Formula; Space group; Case; Theory; Surface energy γ of the (010) face with its energetically favored termination [J m-2]
LuIn2; Cmmm; face: (0 1 0); r²SCAN+rVV10; 1.12
orthorhombic CaZrO3; Pnma; face: (0 1 0); DFT-r2SCAN; 1.18